We ran r2SCAN with a full core hole on an O atom (neighbours Zn at 1.92 Å (which has 4 O), Zn at 1.94 Å (5 O), Zn at 1.97 Å (5 O), Zn at 2.01 Å (5 O)) in amorphous indium gallium zinc oxide with an atomic ratio of In:Ga:Zn = 1:3:6 (defect-free, quenched sample 5, 1 eV broadening, energy scale calibrated to ZnO's measured peak) (remark: not checked against measurements; a learned potential made the glass) and found that its O K-edge absorption cross section at the 1st of 2 peaks is 1.01 Mb and its O K-edge XAS peak cross-section (peak 2 of 2) is 0.62 Mb.
When an O atom (neighbours Ga at 1.86 Å (which has 4 O), Ga at 1.90 Å (4 O), Zn at 2.03 Å (4 O), Zn at 2.27 Å (4 O)) in amorphous InGaZnO4 of low density (5.24 g/cm³) (defect-free, quenched sample 7, 1 eV broadening, energy scale calibrated to ZnO's measured peak) is calculated with r2SCAN with half a core hole (remark: not checked against measurements; a learned potential made the glass), the O K-edge absorption cross section at the 1st of 3 peaks is 1.22 Mb, the O K-edge XAS peak cross-section (peak 2 of 3) is 1.48 Mb and the σ_abs at the 3rd of 3 O K-edge peaks is 0.42 Mb.
We ran LAK with a full core hole on r2SCAN geometries on an O atom (of a hydroxyl; neighbours In at 2.10 Å (which has 6 O), In at 2.20 Å (5 O), In at 2.32 Å (6 O); H at 0.973 Å; 0.97 Å from the defect) at interstitial H (charge +1; as a hydroxyl; nearest metals Zn at 2.3 Å, In at 2.5 Å, In at 2.5 Å, In at 2.7 Å and In at 2.8 Å) in amorphous InZnO_x (In/Zn = 1/3) (1 eV broadening, energy scale calibrated to ZnO's measured peak) (remark: not checked against measurements; a learned potential made the glass) and found that its O K-edge absorption cross section at the 1st of 2 peaks is 1.23 Mb and its O K-edge XAS peak cross-section (peak 2 of 2) is 1.14 Mb.
When an O atom (neighbours Zn at 1.93 Å (which has 4 O), In at 2.12 Å (6 O), In at 2.15 Å (6 O), Zn at 2.16 Å (5 O)) in amorphous InZnO_x (In/Zn = 5/1) (defect-free, quenched sample 7, 1 eV broadening, energy scale calibrated to ZnO's measured peak) is calculated with r2SCAN with a full core hole (remark: not checked against measurements; a learned potential made the glass), the O K-edge absorption cross section at the 1st of 3 peaks is 0.93 Mb, the O K-edge XAS peak cross-section (peak 2 of 3) is 0.73 Mb and the σ_abs at the 3rd of 3 O K-edge peaks is 0.74 Mb.
When an O atom (of a hydroxyl; neighbours Ga at 1.85 Å (which has 4 O), In at 2.16 Å (5 O); H at 0.990 Å; 0.99 Å from the defect) at interstitial H (charge +1; as a hydroxyl; nearest metals Ga at 2.4 Å, Ga at 2.6 Å, In at 2.8 Å, Zn at 3.1 Å and In at 3.3 Å) in amorphous indium gallium zinc oxide with an atomic ratio of In:Ga:Zn = 1:1:2 (1 eV broadening, energy scale calibrated to ZnO's measured peak) is calculated with LAK with a full core hole on r2SCAN geometries (remark: not checked against measurements; a learned potential made the glass), the O K-edge absorption cross section at the 1st of 2 peaks is 0.87 Mb and the O K-edge XAS peak cross-section (peak 2 of 2) is 1.15 Mb.
We ran r2SCAN with a full core hole on an O atom (neighbours Ga at 1.86 Å (which has 4 O), Zn at 1.93 Å (4 O), Zn at 1.95 Å (4 O)) in amorphous Ga-Zn oxide (Ga:Zn = 1:2) (defect-free, quenched sample 4, 1 eV broadening, energy scale calibrated to ZnO's measured peak) (remark: not checked against measurements; a learned potential made the glass) and found that its O K-edge absorption cross section at the 1st of 3 peaks is 1.10 Mb, its O K-edge XAS peak cross-section (peak 2 of 3) is 0.84 Mb and its σ_abs at the 3rd of 3 O K-edge peaks is 0.39 Mb.
When an O atom (of a hydroxyl; neighbours Zn at 2.02 Å (which has 5 O), In at 2.17 Å (6 O), Zn at 2.18 Å (5 O); H at 0.981 Å; 0.98 Å from the defect) at interstitial H (charge +1; as a hydroxyl; nearest metals Zn at 2.4 Å, Ga at 2.4 Å, In at 2.4 Å, Zn at 2.6 Å and In at 2.7 Å) in amorphous indium gallium zinc oxide with an atomic ratio of In:Ga:Zn = 2:1:3 (1 eV broadening, energy scale calibrated to ZnO's measured peak) is calculated with r2SCAN with a full core hole (remark: not checked against measurements; a learned potential made the glass; includes a lasting rearrangement of the glass), the O K-edge absorption cross section at the 1st of 2 peaks is 1.41 Mb and the O K-edge XAS peak cross-section (peak 2 of 2) is 1.08 Mb.
We ran r2SCAN with half a core hole on an O atom (neighbours Ga at 1.81 Å (which has 4 O), Ga at 1.84 Å (5 O), Zn at 2.06 Å (4 O)) in amorphous Ga-Zn oxide (Ga:Zn = 2:1) (defect-free, quenched sample 8, 1 eV broadening, energy scale calibrated to ZnO's measured peak) (remark: not checked against measurements; a learned potential made the glass) and found that its O K-edge peak absorption cross section (single peak) is 1.25 Mb.
When an O atom (neighbours In at 2.09 Å (which has 5 O), In at 2.09 Å (5 O), Ga at 2.09 Å (6 O)) in amorphous indium gallium zinc oxide with an atomic ratio of In:Ga:Zn = 2:3:1 (defect-free, quenched sample 4, 1 eV broadening, energy scale calibrated to ZnO's measured peak) is calculated with LAK with a full core hole on r2SCAN geometries (remark: not checked against measurements; a learned potential made the glass), the O K-edge absorption cross section at the 1st of 4 peaks is 0.75 Mb, the O K-edge XAS peak cross-section (peak 2 of 4) is 1.01 Mb, the σ_abs at the 3rd of 4 O K-edge peaks is 0.58 Mb and the O K-edge absorption cross section at the 4th of 4 peaks is 0.42 Mb.
We ran r2SCAN with a full core hole on an O atom (neighbours Ga at 1.97 Å (which has 4 O), In at 2.17 Å (5 O), In at 2.22 Å (6 O), In at 2.24 Å (5 O); 2.65 Å from the defect) at an O vacancy (charge 0; the missing O was bonded to 4 In; nearest metals In at 1.8 Å, In at 1.9 Å, In at 2.4 Å, In at 2.5 Å and Ga at 3.5 Å) in amorphous InGaO_x (In/Ga = 2/1) (1 eV broadening, energy scale calibrated to ZnO's measured peak) (remark: not checked against measurements; a learned potential made the glass) and found that its O K-edge absorption cross section at the 1st of 3 peaks is 1.57 Mb, its O K-edge XAS peak cross-section (peak 2 of 3) is 0.56 Mb and its σ_abs at the 3rd of 3 O K-edge peaks is 0.69 Mb.
We ran r2SCAN with half a core hole on an O atom (of a hydroxyl; neighbours In at 2.11 Å (which has 5 O), In at 2.28 Å (6 O); H at 0.994 Å; 0.99 Å from the defect) at interstitial H (charge +1; as a hydroxyl; nearest metals Zn at 2.5 Å, In at 2.6 Å, In at 2.6 Å, Zn at 2.7 Å and In at 2.8 Å) in amorphous In-Zn oxide (In:Zn = 2:1) (1 eV broadening, energy scale calibrated to ZnO's measured peak) (remark: not checked against measurements; a learned potential made the glass) and found that its O K-edge absorption cross section at the 1st of 2 peaks is 0.66 Mb and its O K-edge XAS peak cross-section (peak 2 of 2) is 1.81 Mb.
When an O atom (neighbours Ga at 1.85 Å (which has 4 O), Ga at 1.89 Å (4 O), Ga at 1.98 Å (3 O); 3.07 Å from the defect) at an O vacancy (charge 0; the missing O was bonded to 1 Ga and 3 Zn; nearest metals Zn at 1.6 Å, Ga at 1.6 Å, Zn at 1.8 Å, Ga at 3.0 Å and Zn at 3.0 Å) in amorphous GaZnO_x (Ga/Zn = 1/1) (1 eV broadening, energy scale calibrated to ZnO's measured peak) is calculated with LAK with a full core hole on r2SCAN geometries (remark: not checked against measurements; a learned potential made the glass), the O K-edge absorption cross section at the 1st of 2 peaks is 0.93 Mb and the O K-edge XAS peak cross-section (peak 2 of 2) is 1.10 Mb.
When an O atom (neighbours Ga at 1.88 Å (which has 4 O), Zn at 1.91 Å (4 O), Zn at 2.04 Å (5 O), Zn at 2.12 Å (5 O)) in amorphous GaZnO_x (Ga/Zn = 1/5) (defect-free, quenched sample 3, 1 eV broadening, energy scale calibrated to ZnO's measured peak) is calculated with r2SCAN with half a core hole (remark: not checked against measurements; a learned potential made the glass), the O K-edge peak absorption cross section (single peak) is 1.16 Mb.
We ran r2SCAN with half a core hole on an O atom (neighbours Ga at 1.85 Å (which has 4 O), Ga at 1.94 Å (4 O), In at 2.14 Å (5 O)) in amorphous indium gallium zinc oxide with an atomic ratio of In:Ga:Zn = 1:4:1 (defect-free, quenched sample 6, 1 eV broadening, energy scale calibrated to ZnO's measured peak) (remark: not checked against measurements; a learned potential made the glass) and found that its O K-edge absorption cross section at the 1st of 4 peaks is 1.27 Mb, its O K-edge XAS peak cross-section (peak 2 of 4) is 1.17 Mb, its σ_abs at the 3rd of 4 O K-edge peaks is 0.49 Mb and its O K-edge absorption cross section at the 4th of 4 peaks is 0.49 Mb.
When an O atom (neighbours Ga at 1.87 Å (which has 4 O), Ga at 1.92 Å (5 O), Ga at 2.01 Å (5 O)) in amorphous InGaO_x (In/Ga = 1/1) (defect-free, quenched sample 7, 1 eV broadening, energy scale calibrated to ZnO's measured peak) is calculated with LAK with a full core hole on r2SCAN geometries (remark: not checked against measurements; a learned potential made the glass), the O K-edge absorption cross section at the 1st of 3 peaks is 1.25 Mb, the O K-edge XAS peak cross-section (peak 2 of 3) is 0.77 Mb and the σ_abs at the 3rd of 3 O K-edge peaks is 0.53 Mb.
We ran r2SCAN with half a core hole on an O atom (neighbours In at 2.08 Å (which has 4 O), In at 2.20 Å (5 O), In at 2.22 Å (5 O), In at 2.23 Å (5 O); 2.3 Å from the defect) at an O vacancy (charge 0; the missing O was bonded to 3 In; nearest metals In at 1.7 Å, In at 1.9 Å, In at 2.3 Å, In at 3.1 Å and Ga at 3.3 Å) in amorphous indium gallium zinc oxide with an atomic ratio of In:Ga:Zn = 2:1:1 (1 eV broadening, energy scale calibrated to ZnO's measured peak) (remark: not checked against measurements; a learned potential made the glass) and found that its O K-edge absorption cross section at the 1st of 3 peaks is 1.05 Mb, its O K-edge XAS peak cross-section (peak 2 of 3) is 0.98 Mb and its σ_abs at the 3rd of 3 O K-edge peaks is 0.44 Mb.
When an O atom (neighbours In at 2.13 Å (which has 6 O), In at 2.16 Å (6 O), In at 2.28 Å (6 O), In at 2.30 Å (6 O)) in amorphous indium gallium zinc oxide with an atomic ratio of In:Ga:Zn = 10:1:1 (defect-free, quenched sample 6, 1 eV broadening, energy scale calibrated to ZnO's measured peak) is calculated with LAK with a full core hole on r2SCAN geometries (remark: not checked against measurements; a learned potential made the glass), the O K-edge absorption cross section at the 1st of 3 peaks is 1.00 Mb, the O K-edge XAS peak cross-section (peak 2 of 3) is 0.69 Mb and the σ_abs at the 3rd of 3 O K-edge peaks is 0.72 Mb.
We ran LAK with a full core hole on r2SCAN geometries on an O atom (of a hydroxyl; neighbours Ga at 1.87 Å (which has 4 O), Ga at 2.06 Å (5 O); H at 0.972 Å; 0.97 Å from the defect) at interstitial H (charge +1; as a hydroxyl; nearest metals Ga at 2.4 Å, Ga at 2.5 Å, Ga at 2.6 Å, Ga at 2.8 Å and Ga at 3.1 Å) in amorphous In-Ga oxide (In:Ga = 1:5) (1 eV broadening, energy scale calibrated to ZnO's measured peak) (remark: not checked against measurements; a learned potential made the glass; includes a lasting rearrangement of the glass) and found that its O K-edge absorption cross section at the 1st of 2 peaks is 1.41 Mb and its O K-edge XAS peak cross-section (peak 2 of 2) is 0.43 Mb.
We ran r2SCAN with half a core hole on the mean spectrum of 8 random O atoms in amorphous InZnO_x (In/Zn = 1/1) (defect-free, quenched sample 6, 1 eV broadening, energy scale calibrated to ZnO's measured peak) (remark: not checked against measurements; a learned potential made the glass) and found that its O K-edge peak absorption cross section (single peak) is 1.03 Mb.
When an O atom (neighbours Zn at 1.92 Å (which has 4 O), Zn at 2.04 Å (4 O), Ga at 2.08 Å (4 O), In at 2.12 Å (5 O); 2.49 Å from the defect) at an O vacancy (charge 0; the missing O was bonded to 2 Ga and 2 Zn; nearest metals Ga at 1.5 Å, Ga at 1.6 Å, Zn at 2.5 Å, Zn at 2.8 Å and Zn at 3.3 Å) in amorphous In-Ga-Zn oxide (In:Ga:Zn = 1:1:4) (1 eV broadening, energy scale calibrated to ZnO's measured peak) is calculated with LAK with a full core hole on r2SCAN geometries (remark: not checked against measurements; a learned potential made the glass; includes a lasting rearrangement of the glass), the O K-edge absorption cross section at the 1st of 2 peaks is 0.95 Mb and the O K-edge XAS peak cross-section (peak 2 of 2) is 0.65 Mb.
We ran r2SCAN with half a core hole on an O atom (neighbours In at 2.14 Å (which has 4 O), In at 2.21 Å (6 O), In at 2.27 Å (5 O), In at 2.27 Å (6 O); 2.16 Å from the defect) at an O vacancy (charge +2; the missing O was bonded to 3 In and 1 Ga; nearest metals In at 2.1 Å, In at 2.2 Å, In at 2.6 Å, Ga at 2.6 Å and In at 3.6 Å) in amorphous InGaO_x (In/Ga = 3/1) (1 eV broadening, energy scale calibrated to ZnO's measured peak) (remark: not checked against measurements; a learned potential made the glass) and found that its O K-edge absorption cross section at the 1st of 2 peaks is 1.30 Mb and its O K-edge XAS peak cross-section (peak 2 of 2) is 1.19 Mb.
When an O atom (neighbours Zn at 1.97 Å (which has 5 O), Zn at 2.02 Å (4 O), Zn at 2.05 Å (4 O), Zn at 2.15 Å (5 O)) in amorphous InZnO_x (In/Zn = 1/5) (defect-free, quenched sample 3, 1 eV broadening, energy scale calibrated to ZnO's measured peak) is calculated with LAK with a full core hole on r2SCAN geometries (remark: not checked against measurements; a learned potential made the glass), the O K-edge absorption cross section at the 1st of 3 peaks is 1.00 Mb, the O K-edge XAS peak cross-section (peak 2 of 3) is 0.58 Mb and the σ_abs at the 3rd of 3 O K-edge peaks is 0.54 Mb.
When an O atom (of a hydroxyl; neighbours Ga at 1.87 Å (which has 4 O), Ga at 1.96 Å (6 O); H at 0.976 Å; 0.98 Å from the defect) at interstitial H (charge +1; as a hydroxyl; nearest metals Ga at 2.4 Å, Ga at 2.5 Å, In at 3.0 Å, Ga at 3.2 Å and Ga at 3.3 Å) in amorphous InGaO_x (In/Ga = 1/2) (1 eV broadening, energy scale calibrated to ZnO's measured peak) is calculated with r2SCAN with a full core hole (remark: not checked against measurements; a learned potential made the glass; includes a lasting rearrangement of the glass), the O K-edge peak absorption cross section (single peak) is 1.78 Mb.
We ran LAK with a full core hole on r2SCAN geometries on an O atom (neighbours Ga at 1.85 Å (which has 4 O), Ga at 1.85 Å (4 O), Zn at 1.99 Å (5 O)) in amorphous GaZnO_x (Ga/Zn = 5/1) (defect-free, quenched sample 6, 1 eV broadening, energy scale calibrated to ZnO's measured peak) (remark: not checked against measurements; a learned potential made the glass) and found that its O K-edge absorption cross section at the 1st of 3 peaks is 1.00 Mb, its O K-edge XAS peak cross-section (peak 2 of 3) is 0.99 Mb and its σ_abs at the 3rd of 3 O K-edge peaks is 0.43 Mb.